{"formula": "AgCl2Cu", "sg": "P3m1", "xc": "MACE-MPA-0+D3(BJ) (machine-learned potential)", "lowest optical phonon at the zone centre (negative if imaginary) [cm⁻¹]": 19.60}
{"formula": "RuNiGeSi", "sg": "Pmn21", "xc": "SevenNet-l3i5 (machine-learned potential)", "lowest optical phonon at the zone centre (negative if imaginary) [cm⁻¹]": 110.5}